CdPb$_{3}$Se$_{4}$ (C2/m), under biaxial strain of -2.25% in the (010) plane, other dimensions fixed
functional: TASK
theoretical direct band gap: 1.751 eV

TiCu3 (Fm-3m), on the lattice of VCu3
functional: hybrid DFT (HSE06)
theoretical E$_{g}$: 0.0 eV

AgCl$_{6}$IrK$_{2}$ (P$\bar{3}$m1), +0.5% uniaxial strain parallel to [1$\bar{1}$00]
functional: MACE-MPA-0 (machine-learned potential)
remark: without LO-TO splitting
maximum zone-center phonon frequency (no LO-TO splitting): 299 cm⁻¹

MoFeIr2 (I-4m2)
functional: RPA@PBEsol
remark: doubtful: it includes the strain energy of another functional's geometry
E$_{f}$: -0.1 eV per atom

MnP-type palladium monosilicide
functional: PET-OMAD-S (machine-learned potential)
lowest Γ-point phonon frequency excluding acoustic modes (imaginary reported as negative): 93.03 cm⁻¹

magnesium sulfide (MgS) (P4$_{2}$/mnm)
functional: DFT (r2SCAN)
lowest Γ-point phonon frequency excluding acoustic modes (imaginary reported as negative): 45.91 cm⁻¹
isotropic average of the lattice thermal conductivity tensor at room temperature: 20.42 W/m-K
phonon thermal conductivity perpendicular to the c-axis at room temperature: 18.09 W/m-K
c-axis lattice thermal conductivity at room temperature: 25.08 W/m-K
mean κ$_{lat}$ of the monoisotopic crystal at room temperature: 21.16 W/m-K

Al$_{2}$CaP$_{2}$ (R$\bar{3}$m)
functional: DFT (r2SCAN)
V/N: 21 Å3/atom

HfNbMo (Imma)
functional: DFT (PBEsol)
E$_{f}$: -0.1 eV per atom

La$_{3}$S$_{3}$Se$_{2}$TeTl$_{3}$ (Cm)
functional: MACE-MPA-0 (machine-learned potential)
E$_{f}$: -1.5 eV per atom

HfMgO$_{6}$Y$_{2}$ (R$\bar{3}$)
functional: DFT (PBEsol)
Debye characteristic temperature from elastic data: 473.9 K

Hf$_{3}$N$_{4}$Ta (Pmm2), uniaxial ε_[100] = +2.25%, ε$_{⊥}$ = 0
functional: rev-vdW-DF2
density of states N(E) averaged over approximately E$_{F}$ ± 0.2 eV: 0.315 states/eV per atom

Pt$_{2}$Ti (Immm)
functional: DFT (r2SCAN)
ρ$_{calc}$: 15.91 g/cc
average nearest-neighbour interatomic distance: 2.722 Å
unit-cell edge length a: 2.838 Å
b-axis lattice constant: 3.737 Å
lattice parameter c: 8.624 Å
mean distance between the titanium site and the 12 closest atoms: 2.776 Å

OPb$_{3}$Sn (Pm$\bar{3}$m), in the Ca$_{3}$SnO lattice
functional: DFT (PBEsol)
remark: without LO-TO splitting
maximum zone-center phonon frequency (no LO-TO splitting): 219 cm⁻¹

Al$_{2}$ScSi (Cmcm)
functional: hybrid DFT (HSE06)
remark: without LO-TO splitting
maximum zone-center phonon frequency (no LO-TO splitting): 365 cm⁻¹

AlAs$_{3}$BGa (Imm2)
functional: DFT (LDA)
longitudinal sound velocity v$_{l}$ (polycrystalline): 5.830 km/s
polycrystalline transverse sound velocity: 3.410 km/s
Debye characteristic temperature from elastic data: 421.6 K

CoGeIrMn (F$\bar{4}$3m), external pressure of 3 GPa
functional: SCAN
total magnetic moment per atom: 1.3 μB/atom